Calculated properties

GLLB-SC gives a sheet of Ba3SO6 (remark: doubtful) a hole effective mass mh* harmonically averaged over directions of 2.326 m_e.